pristine Co(0001), Cl atom (bonded to W) of intact adsorbed WCl5, surface coverage 1.19 nm⁻² by r²SCAN+rVV10 → bonded Cl–W distance 2.34 angstrom, height above the topmost non-hydrogen atom of the adsorbate-free surface 4.4 angstrom